compound & symmetry & system & method & remark & result \\
\hline
Zr2TiAg & P4/mmm & (101) surface, ending in Ti over Zr & r²SCAN & - & work function 3.59 eV \\
Sr2ZnTiS5 & No. 36 & V(S), on the 4a site, fractional coordinates 0, 0.28, 0.04 & r2SCAN with HSE06 band edges & further charges may be stable; By its imaginary polar vibration the perfect crystal would distort at 0 K, and these numbers are for the undistorted form & zero phonon line (hole capture at charge +1) 0.91 eV; relaxation energy (hole capture at charge +1) 0.40 eV; mean phonon energy (hole capture at charge +1) 31 meV; lower bound on the Huang Rhys factor (hole capture at charge +1) 13.1; classical barrier to nonradiative capture (hole capture at charge +1) 0.16 eV; emission peak if radiative (hole capture at charge +1) 0.51 eV \\
silver chromium fluoride (AgCrF$_{4}$) & P2$_{1}$/c & (100)-oriented surface, top layer half a plane of Ag, then F & r2SCAN+U & - & moment within spheres of topmost atoms (Cr) 2.38 μB \\
bismuth scandium selenide (Bi$_{3}$ScSe$_{6}$) & P2$_{1}$/m & (001)-oriented surface, top layer Se, then Se, Bi and Bi, from the bulk band edges & r2SCAN+rVV10 & - & ionization energy 5.74 eV \\
Sr$_{13}$Si$_{14}$O (001) surface & C2/m & top layer SrO, then Si & r²SCAN & - & work function 2.38 eV \\
zincblende CoN (110) surface & - & top layer half a plane of CoN, then CoN & r²SCAN & - & surface energy 1.61 J/m2 \\
stannite Cu$_{2}$CdGeSe$_{4}$ & I$\bar{4}$2m & germanium vacancy, Δμ at the growth limit of lowest defect ΔH$_{f}$ & r2SCAN with HSE06 band edges & - & formation energy with Fermi level at valence band top (charge +2) 2.54 eV; formation energy with Fermi level at valence band top (charge -2) 4.04 eV; formation energy with Fermi level at valence band top (charge -3) 5.35 eV \\
CoAs$_{2}$O$_{6}$ (0001) surface & P$\bar{3}$1m & top layer half a plane of Co, then 3 O, from the bulk band edges & r2SCAN+U & - & ionization energy 6.70 eV \\